## trigonal TiTlLiF6 (space group P312, #149)
PET-OMat-S (machine-learned potential) results
mean atomic volume: 16.6 Å³/atom

## monoclinic BiK2YSeS3 (space group Pm, #6)
r2SCAN meta-GGA results
remark: doubtful
direction-averaged hole mass mh (harmonic mean): 0.657 m_0

## wurtzite zinc(II) oxide, -3% equibiaxial strain in (10-10)
PBEsol+U results
softest optical mode frequency at q = 0 (negative if unstable): 96.65 cm-1

## orthorhombic Ag2GeTe2S (space group Cmc21, #36)
DFT (PBEsol) results
bulk modulus K: 51 GPa

## monoclinic TaTl2KO4 (space group Cm, #8), (001) plane strained biaxially by -1.5%, remaining dimensions unchanged
r2SCAN meta-GGA results
low-frequency dielectric constant: 12.1

## Hf6Nb2VIn3 (space group Cmmm)
r2SCAN meta-GGA results
average DOS within approximately ±0.4 eV of the Fermi level: 0.727 states/eV per atom
spin polarisation near the Fermi level: -4.89 %

## monoclinic Ag2CuAu3 (space group C2/m, #12), [010] axis strained by +3%, remaining dimensions unchanged
DFT (PBEsol) results
softest optical mode frequency at q = 0 (negative if unstable): 60.21 cm-1

## rhombohedral ZnPdY2O6 (space group R-3, #148)
B3PW91 results
mean atomic volume: 11.9 Å³/atom

## rhombohedral PdBa2Se (space group R-3m, #166)
r2SCAN meta-GGA results
direction-averaged hole mass mh (harmonic mean): 0.450 m_0

## rhombohedral SrNa2GeCl6 (space group R3, #146), with the lattice vectors of Ag2SrGeCl6
HSE06 hybrid DFT results
computed minimum direct band gap: 5.105 eV

## tetragonal BSi2P (space group I-42d, #122), at p = 2 GPa
PET-MAD-S 1.6 (machine-learned potential) results
softest optical mode frequency at q = 0 (negative if unstable): 212.9 cm-1

## Li2TlAs (space group Fm-3m), on the lattice of Li2TlSb
r2SCANh results
computed band gap: 0.47 eV